Formula; Space group; Method; Result
Ti2MnFe3 intermetallic; P63/mmc, hexagonal; DFT-r2SCAN; "μ_0M 1.00 T; spin polarisation at the Fermi level 32 %"
bismuth indium oxide Bi2In3O8; C2/m, monoclinic; DFT-r2SCAN; "μ_0M 0.044 T; spin polarisation at the Fermi level -18 %"
Eu2(AsO4)(CO3); P-1; DFT-r2SCAN; "μ_0M 1.07 T; spin polarisation at the Fermi level 100 %"
Ni2Rh3Cu; C2/c; DFT-r2SCAN; "μ_0M 0.62 T; spin polarisation at the Fermi level -35 %"
La8Ge5Se; I-4, tetragonal; DFT-r2SCAN; "μ_0M 0.048 T; spin polarisation at the Fermi level 37 %"
In3NpF7; Cm; DFT-r2SCAN; μ_0M 0.15 T
Ce2Ni5Zn2 intermetallic; R-3m, rhombohedral; DFT-r2SCAN; "μ_0M 0.093 T; spin polarisation at the Fermi level 47 %"
CsPtGa intermetallic; Cmme, orthorhombic; r2SCAN+rVV10; "μ_0M 0.019 T; spin polarisation at the Fermi level 8 %"
calcium lanthanum rhodium oxide Ca2LaRhO6; P21/c, monoclinic; DFT-r2SCAN; "μ_0M 0.17 T; spin polarisation at the Fermi level -100 %"
sodium barium uranium oxide Na3Ba2UO6; C2/m, monoclinic; r2SCAN+U; μ_0M 0.057 T
HfFe4Al8 intermetallic; I4/mmm, tetragonal; DFT-r2SCAN; "μ_0M 0.40 T; spin polarisation at the Fermi level -12 %"
La6AlBi; P4/mmm; DFT-r2SCAN; "μ_0M 0.011 T; spin polarisation at the Fermi level -2 %"
BaMg2PdGa intermetallic; P4/mmm, tetragonal; DFT-r2SCAN; "μ_0M 0.079 T; spin polarisation at the Fermi level 3 %"
niobium cobalt silicide Nb3Co2Si; Fd-3m, cubic; DFT-r2SCAN; "μ_0M 0.32 T; spin polarisation at the Fermi level 22 %"
Sc2Cr2Co15 intermetallic; R-3m, rhombohedral; DFT-r2SCAN; "μ_0M 1.20 T; spin polarisation at the Fermi level -45 %"
Y6NiRu intermetallic; Pmc21, orthorhombic; DFT-r2SCAN; "μ_0M 0.014 T; spin polarisation at the Fermi level 1 %"
zirconium zinc oxide Zr3Zn2O; P4132, cubic; DFT-r2SCAN; "μ_0M 0.076 T; spin polarisation at the Fermi level 7 %"
Fe2HCl6; P-1; r2SCAN+U+rVV10; μ_0M 0.054 T
PuBa5N4F2; Amm2, orthorhombic; DFT-r2SCAN; μ_0M 0.17 T
iron silicide Fe11Si5; Pm-3m, cubic; DFT-r2SCAN; "μ_0M 1.09 T; spin polarisation at the Fermi level -39 %"
Mn3Co5 intermetallic; Cmmm, orthorhombic; DFT-r2SCAN; "μ_0M 2.27 T; spin polarisation at the Fermi level 58 %"
PdAgCl2F4; P-1, triclinic; DFT-r2SCAN; "μ_0M 0.091 T; spin polarisation at the Fermi level -84 %"
Fe7Pd6; Pbam; DFT-r2SCAN; "μ_0M 1.48 T; spin polarisation at the Fermi level -48 %"
Ni5Zn intermetallic; C2/m, monoclinic; DFT-r2SCAN; "μ_0M 0.51 T; spin polarisation at the Fermi level -64 %"